{"formula": "tetragonal Ti4O5", "sg": "I4/m", "case": "-1% (100) biaxial strain", "xc": "GFN1-xTB (tight binding)", "density of electronic states g(E) within roughly 0.2 eV on either side of the Fermi level [states/eV per atom]": 2.151, "elastic strain energy [meV atom⁻¹]": 0.032, "half-trace of the in-plane stress tensor (compression negative) [GPa]": 0.546}
{"formula": "L12 AlCo3", "case": "parallel spin alignment", "xc": "vdW-DF2", "density of electronic states g(E) within roughly 0.2 eV on either side of the Fermi level [states/eV per atom]": 1.532, "average vF [10⁵ m/s]": 1.627, "spin polarization ratio near the Fermi energy [%]": -79.53, "maximum atom-resolved spin moment [μB]": 1.308}
{"formula": "cubic Rb2NbI6", "sg": "Fm-3m", "xc": "BEEF-vdW", "density of electronic states g(E) within roughly 0.2 eV on either side of the Fermi level [states/eV per atom]": 1.192, "Hill shear modulus [GPa]": 4.16, "Hill-averaged Young's modulus [GPa]": 10.74, "single-crystal elastic constant C11 [GPa]": 11.82, "single-crystal elastic constant C12 [GPa]": 6.98, "single-crystal elastic constant C44 [GPa]": 5.96}
{"formula": "rhombohedral KPdF6", "sg": "R-3m", "case": "uniaxial strain ε = -1.2% along [1-100]", "xc": "vdW-DF3-opt1", "density of electronic states g(E) within roughly 0.2 eV on either side of the Fermi level [states/eV per atom]": 1.099}